Computed values

When the (110) surface of TiRh2Al3 [P4/mmm] (8.3 Å film) is calculated with hybrid DFT (HSE06), the E_vac − EF is 4.42 eV.
When Cu3Au-type Ni3Sn is calculated with WC, the electronic DOS in a window of about ±0.4 eV centered on the Fermi energy is 0.860 states/eV per atom.
We ran r²SCAN+rVV10 on S at the Cl position (S(Cl)) (next to 1 Mn) in tetragonal Fr2MnCl4 [I4/mmm, tetragonal] (1/16 substitution) and found that its total spin moment per cell is 1 Bohr magnetons and its maximum atom-resolved spin moment is 4.540 Bohr magnetons.
We ran DFT (r2SCAN) on N substituting for O (site 1 of 3) in La2Si2O7 [C2/m] (1 in 21) and found that its cell parameter a is 7.223 angstrom, its unit cell dimension b is 9.583 angstrom, its lattice parameter c is 4.586 angstrom, its mean dopant–nearest-neighbour distance is 1.713 angstrom and its relative change in mean atomic volume is -4.553 %.
When a neutral Si vacancy (Vac(Si)) (next to 2 Hf, 2 Si and 4 Ti) in triclinic HfTi2VSi8 [P1, triclinic] (calculated in a cell of 36 atoms) is calculated with DFT (r2SCAN), the average outward breathing displacement of the defect's nearest neighbours is -0.060 angstrom and the displacement d_max of the most displaced host atom is 0.479 angstrom.
We ran HISS on the (010) monoclinic Ni3Cu surface [C2/m, monoclinic] (4.9 Å slab) (remark: doubtful: it includes the strain energy of another functional's geometry) and found that its specific surface energy is 1.72 J/m2.
When Cs2AgBiBr6 [I4/mmm] is calculated with DFT (r2SCAN), the cell parameter a is 8.019 angstrom and the lattice parameter c is 11.34 angstrom.
When monoclinic POF [P21, monoclinic] is calculated with r²SCAN+D3(BJ), the computed largest energy gap near the Fermi level is 4.279 eV and the computed energy gap between occupied and unoccupied states is 4.279 eV.
When Nb at the Ti position (Nb(Ti)) (15-fold site) in orthorhombic Ti3Pt2Si3 [Cmcm, orthorhombic] (1/18 substitution) is calculated with hybrid DFT (HSE06), the substitutional energy is 0.21 eV.
When the (100) surface of In2GaP2As [I-4m2] (4.1 Å film) is calculated with hybrid DFT (HSE06), the CBM depth below vacuum is 3.53 eV.
When Sc substituting for Pb in beta-PbO2 [P42/mnm] (1 in 8) is calculated with HSE12s (remark: doubtful), the total spin moment per cell is 1 Bohr magnetons and the maximum atom-resolved spin moment is 0.201 Bohr magnetons.
When a neutral Ge-on-As antisite in BaPd2GeAs [I4/mmm] (30-atom cell) is calculated with DFT-PBEsol, the electronic DOS in a window of about ±0.4 eV centered on the Fermi energy is 0.486 states/eV per atom.
We ran PET-OMat-S (machine-learned potential) on a neutral In-on-Sr antisite (site 1 of 2) in Sr3ScIn12 [P4/mmm] (32-atom cell, from the pure elements) and found that its formation energy E_f is 1.30 eV.
When Fe at the Ir position (Fe(Ir)) (next to 3 Al and 6 Th) in trigonal ThIrAl [P31m, trigonal] (1/9 substitution) is calculated with DFT (r2SCAN), the electronic DOS in a window of about ±0.4 eV centered on the Fermi energy is 0.642 states/eV per atom.
When monoclinic Pt6Ni2Al [C2/m, monoclinic] is calculated with hybrid DFT (HSE06), the electronic DOS in a window of about ±0.2 eV centered on the Fermi energy is 0.392 states/eV per atom, the spin polarization near the Fermi level is -16.62 % and the maximum atom-resolved spin moment is 1.374 Bohr magnetons.
We ran hybrid DFT (HSE06) on rhombohedral ordered ZnS0.25Te0.75 [R3m, rhombohedral] and found that its computed largest energy gap near the Fermi level is 1.399 eV and its computed energy gap between occupied and unoccupied states is 1.399 eV.
When the (001) orthorhombic Zr2MoSi6 surface [C222, orthorhombic] (13.4 Å slab) is calculated with DFT (r2SCAN), the E_vac − EF is 3.35 eV.
We ran hybrid DFT (HSE06) on the (010) orthorhombic Na3Sr2CaSb2Bi surface [Amm2, orthorhombic] (20.9 Å slab) and found that its CBM depth below vacuum is 2.03 eV.
When hexagonal Mg3Ir2PdIn3 [P-62m, hexagonal] is calculated with DFT (r2SCAN), the ΔHf is -0.38 eV atom⁻¹.
When LuH2Br [R-3m] is calculated with rVV10, the K0 is 43 GPa.
We ran r²SCAN+SOC on Si at the Ga position (Si(Ga)) in orthorhombic ordered LaGa0.5Al2.5 [Amm2, orthorhombic] (1/4 substitution) (remark: doubtful) and found that its substitutional energy is 0.11 eV.
When W at the Mo position (W(Mo)) in orthorhombic ZrMoSi [Pnma, orthorhombic] (x_W = 25%) is calculated with rSCAN, the electronic DOS in a window of about ±0.4 eV centered on the Fermi energy is 0.427 states/eV per atom.
We ran DFT-PBEsol on the (110) CsCl-type AgCd surface (7.0 Å slab) (remark: doubtful) and found that its electronic DOS in a window of about ±0.2 eV centered on the Fermi energy is 0.370 states/eV per atom.
When orthorhombic OsGa2 [Fddd, orthorhombic] is calculated with LAK (remark: doubtful: it includes the strain energy of another functional's geometry), the ΔHf is -0.22 eV atom⁻¹.